Computed values

1. ordered In0.5Al0.5As (#156), ε_biax = -3% in the (11-20) plane, all other strains zero: DFT (PBEsol) lowest optical phonon at the zone centre (negative if imaginary) 40.24 cm⁻¹
2. NaAgC2 (#131): DFT (PBEsol) lowest optical phonon at the zone centre (negative if imaginary) -80.59 cm⁻¹
3. ZrSiTe, atomically thin sheet, uniaxially strained by +1% along a shortest lattice vector: DFT (PBEsol) lowest optical phonon at the zone centre (negative if imaginary) 65.82 cm⁻¹
4. Y2ScAlN4 (Cmmm): DFT (PBEsol) lowest optical phonon at the zone centre (negative if imaginary) -214.3 cm⁻¹
5. CaReSb2 (#129): DFT (PBEsol) lowest optical phonon at the zone centre (negative if imaginary) -75.13 cm⁻¹
6. wurtzite ZnS, under biaxial strain of +3% in the (11-20) plane: Stillinger-Weber (force field) lowest optical phonon at the zone centre (negative if imaginary) 89.61 cm⁻¹
7. ordered Ga0.625Al0.375Te0.375Se0.625 (#156): MACE-MPA-0+D3(BJ) (machine-learned potential) lowest optical phonon at the zone centre (negative if imaginary) 15.06 cm⁻¹
8. Sc2AuTl (#123): DFT (PBEsol) lowest optical phonon at the zone centre (negative if imaginary) 57.55 cm⁻¹
9. Ga2TeSe (P63mc): PET-MAD-S 1.6+D3(BJ) (machine-learned potential) lowest optical phonon at the zone centre (negative if imaginary) 18.44 cm⁻¹
10. C26H10N4 (#2), at 8 gigapascals: rVV10 (remark: doubtful: the cell isn't fully relaxed) lowest optical phonon at the zone centre (negative if imaginary) 57.94 cm⁻¹
11. Al2SnGeO7 (Cm): MACE-MPA-0 (machine-learned potential) lowest optical phonon at the zone centre (negative if imaginary) -86.32 cm⁻¹
12. C6H14O5 (#5), at 4.5 gigapascals: PET-OMat-S+D3(BJ) (machine-learned potential) lowest optical phonon at the zone centre (negative if imaginary) 118.7 cm⁻¹
13. LiMnAu2 (#225): SevenNet-l3i5 (machine-learned potential) lowest optical phonon at the zone centre (negative if imaginary) 75.53 cm⁻¹
14. Nb4Cu (#69): MACE-MPA-0 (machine-learned potential) lowest optical phonon at the zone centre (negative if imaginary) 59.29 cm⁻¹
15. Ba3Nb2TiO9 (#164): DFT (PBEsol) lowest optical phonon at the zone centre (negative if imaginary) 103.7 cm⁻¹
16. Ga2Si2S5O (Cm): DFT (PBEsol) lowest optical phonon at the zone centre (negative if imaginary) 67.20 cm⁻¹
17. C10H4Br4N2 (#9): PET-MAD-S 1.6+D3(BJ) (machine-learned potential) lowest optical phonon at the zone centre (negative if imaginary) 30.45 cm⁻¹
18. CdCoF5 (Immm): SevenNet-l3i5 (machine-learned potential) lowest optical phonon at the zone centre (negative if imaginary) 49.03 cm⁻¹
19. FeGaAl (I4mm): PET-OMat-S (machine-learned potential) lowest optical phonon at the zone centre (negative if imaginary) 198.3 cm⁻¹
20. C12H24MnN6O2S4 (#14), at 4 gigapascals: r²SCAN+D3(BJ) lowest optical phonon at the zone centre (negative if imaginary) 46.47 cm⁻¹
21. BaSrLuFeO6 (#216): MACE-MPA-0 (machine-learned potential) lowest optical phonon at the zone centre (negative if imaginary) -66.33 cm⁻¹
22. ordered GeS0.5Te0.5 (#160), under biaxial strain of +0.75% in the (0001) plane: optB88-vdW lowest optical phonon at the zone centre (negative if imaginary) 58.16 cm⁻¹
23. cubic NaNbO3: WC lowest optical phonon at the zone centre (negative if imaginary) -167.7 cm⁻¹
24. Mo3Rh4Co (#35): DFT (PBEsol) lowest optical phonon at the zone centre (negative if imaginary) 81.36 cm⁻¹